Calculated properties

| formula | space group | system | functional | remark | result |
|---|---|---|---|---|---|
| cubic Pa₃P₄ | I-43d | neutral Hᵢ, supercell of 28 atoms | optB88-vdW | - | density of states N(E) averaged over approximately E_F ± 0.4 eV 1.340 states/eV per atom |
| orthorhombic Ba₄MnCuSi₆ | Fmm2 | - | MS1 | not the ground state | density of states N(E) averaged over approximately E_F ± 0.4 eV 0.389 states/eV per atom; spin polarization ratio near the Fermi energy -20.58 %; largest atomic spin magnetic moment 4.017 μ_B |
| Ta | Im-3m | Cr substituting for Ta, 1 in 32 | HSE06 hybrid DFT | - | density of states N(E) averaged over approximately E_F ± 0.4 eV 0.992 states/eV per atom |
| tetragonal MgV₂O₄ | I4₁/amd | Sn_V, 1 out of 8 | r2SCAN meta-GGA | not the ground state | density of states N(E) averaged over approximately E_F ± 0.4 eV 0.310 states/eV per atom; spin polarization ratio near the Fermi energy 99.94 %; total spin magnetic moment of the cell 15 μ_B; largest atomic spin magnetic moment 1.854 μ_B |
| rhombohedral Ni₃C | - | Si_C, 1 out of 8 | rev-vdW-DF2 | - | density of states N(E) averaged over approximately E_F ± 0.4 eV 0.611 states/eV per atom |
| hexagonal NbAu₂ | P6/mmm | - | HSEsol | - | density of states N(E) averaged over approximately E_F ± 0.4 eV 0.233 states/eV per atom |
| TaW2Mo3 | P4/mmm | neutral W-on-Ta antisite, 24-atom cell | r2SCAN meta-GGA | - | density of states N(E) averaged over approximately E_F ± 0.4 eV 0.465 states/eV per atom |
| Zr2AuAl2 | C2/m | Pd substituting for Au, 8.33% Pd | r2SCAN+SOC | - | density of states N(E) averaged over approximately E_F ± 0.4 eV 0.581 states/eV per atom |
| In5Bi2Te | Fmm2 | neutral Bi vacancy, 32-atom cell | BEEF-vdW | - | density of states N(E) averaged over approximately E_F ± 0.4 eV 0.441 states/eV per atom |
| tetragonal Hf₂NbCN₂ | I4mm | - | HISS | - | density of states N(E) averaged over approximately E_F ± 0.4 eV 0.257 states/eV per atom |
| cubic ordered HfSi₀.₂₅Ge₀.₇₅ | Pm-3m | - | GGA-PBEsol | - | density of states N(E) averaged over approximately E_F ± 0.4 eV 0.282 states/eV per atom; arithmetic mean of the Voigt and Reuss shear moduli 45.84 GPa; E_VRH 122.7 GPa; largest normal-mode wavenumber at the simulation cell's Brillouin-zone center 331.1 cm⁻¹; formation energy referenced to the Fm-3m phases of HfSi and HfGe 1.524 meV/atom; Poisson's ratio (Hill) 0.339 |
| orthorhombic PtSi₂ | Pnnm | Ir_Pt, 1 out of 8 | optB88-vdW | - | density of states N(E) averaged over approximately E_F ± 0.4 eV 0.340 states/eV per atom |
| tetragonal MgSc₂InN | P4/mmm | C_N, 1 out of 8 | HSEsol | - | density of states N(E) averaged over approximately E_F ± 0.4 eV 0.172 states/eV per atom |
| trigonal ordered PtS₀.₆SeTe₀.₄ | P3m1 | Bi_Se (site 5 of 5), 5% Bi-doped | optPBE-vdW | - | density of states N(E) averaged over approximately E_F ± 0.4 eV 0.306 states/eV per atom |
| rhombohedral Sc₄Pd₂AuIn | R-3m | Co_Pd, 1 out of 8 | r2SCAN meta-GGA | - | density of states N(E) averaged over approximately E_F ± 0.4 eV 0.653 states/eV per atom; spin polarization ratio near the Fermi energy 0.43 %; largest atomic spin magnetic moment 1.743 μ_B |
| L21 Co₂FeSi | - | Ru_Co, 1 out of 16 | HSE06 hybrid DFT | - | density of states N(E) averaged over approximately E_F ± 0.4 eV 0.104 states/eV per atom; spin polarization ratio near the Fermi energy 99.85 %; largest atomic spin magnetic moment 3.316 μ_B |
| 2H-NbSe₂ | - | Sc_Nb, 12.5% Sc-doped | r2SCAN+D3(BJ) | doubtful: the cells may differ in a second way, such as a distortion that only some of them made, so their differences needn't come from the stated change | density of states N(E) averaged over approximately E_F ± 0.4 eV 0.511 states/eV per atom |
| tetragonal MnNi₅P | P4/mmm | neutral v_Mn, supercell of 28 atoms | GGA-PBEsol | - | density of states N(E) averaged over approximately E_F ± 0.4 eV 0.864 states/eV per atom; spin polarization ratio near the Fermi energy 30.29 %; total spin magnetic moment of the cell 10.88 μ_B; largest atomic spin magnetic moment 3.251 μ_B |
| CuAl3 | I4/mmm | Hg substituting for Al (site 1 of 2), 1 in 24 | DFT-LDA | - | density of states N(E) averaged over approximately E_F ± 0.4 eV 0.357 states/eV per atom |
| trigonal NbVC | P3m1 | P_C (next to 6 V), 1 out of 12 | r2SCAN meta-GGA | - | density of states N(E) averaged over approximately E_F ± 0.4 eV 0.557 states/eV per atom |
| cubic IrGe₂ | Fm-3m | - | HSE06 hybrid DFT | - | density of states N(E) averaged over approximately E_F ± 0.4 eV 0.365 states/eV per atom |
| paramelaconite (Cu₄O₃) | - | P_O (site 1 of 2), 1 out of 12 | GGA-PBEsol | doubtful: it relaxed to a cell whose proportions differ from the given one's by over 8% | density of states N(E) averaged over approximately E_F ± 0.4 eV 0.367 states/eV per atom; spin polarization ratio near the Fermi energy -1.76 %; total spin magnetic moment of the cell 1.785 μ_B; largest atomic spin magnetic moment 0.253 μ_B |
| tetragonal Ag₉In₂Bi | P4/mmm | - | HSE12s | - | density of states N(E) averaged over approximately E_F ± 0.4 eV 0.249 states/eV per atom |
| tetragonal RhCu₂In | I-4m2 | - | GGA-PBEsol | - | density of states N(E) averaged over approximately E_F ± 0.4 eV 0.387 states/eV per atom |